| Crystal | Space group | Case | Method | Remark | Ionisation energy [eV] | experiment |
|---|---|---|---|---|---|---|
| In₂TeSe | P3m1 | two-dimensional (2D) nanosheet, number of layers: 1 | HSE06@PBE | doubtful | 6.0 | - |
| (100) InGaAl₂N₄ surface | I4̄ | film thickness 11.5 Å | HSE06@PBE | - | 5.4 | - |
| (112̄0) Cd₂STe surface | P3m1 | film thickness 8.6 Å | PBE+D3(BJ) | - | 5.5 | - |
| (100) t-zirconia surface | - | film thickness 5.4 Å | PW91 | - | 4.6 | - |
| BaSrCl4 | P4/mmm | (101) surface, 12.3 Å film | HSE06@PBE | - | 8.1 | - |
| SnSe2 | - | sheet, under +1.5% of biaxial strain in its plane | HSE06 hybrid DFT | - | 6.6 | - |
| W2S3Se | Cm | sheet, 5 layers | r2SCAN+rVV10 | doubtful: the smearing may have much effect on the result | 5.7 | - |
| low cristobalite (silica) | - | (001)-oriented surface, film thickness 8.6 Å | DFT-LDA | - | 8.1 | SiO2 (amorphous): ionisation energy 9.4 eV |
| cubic BaCl2 | Fm-3m | (111) surface, 8.5 Å film | PBE0@PBE | - | 8.5 | - |
| As4P3I3 | Cm | sheet, 1 layer | HSEsol | doubtful | 5.7 | - |
| chalcopyrite AgGaS2 | I-42d | (110) surface, 8.0 Å film | r2SCAN meta-GGA | - | 6.2 | - |
| calcium chloride | - | (001)-oriented slab, about 10 Å thick, with magnesium in place of the outermost calcium | HSE06@PBE | - | 8.5 | - |
| (001) scheelite-type CaZnF₄ surface | - | film thickness 11.2 Å | DFT-LDA | - | 8.7 | - |
| (100) Li₂PbGeS₄ surface | I4̄2m | film thickness 9.7 Å | HSE06@PBE | - | 6.8 | - |
| Ta2O5 | Pmmn | (010) surface, 6.5 Å film | DFT (PBEsol) | - | 5.6 | - |
| PbGeCSi | R3m | (11-20) surface, 3.8 Å film | DFT (PBE) | - | 4.8 | - |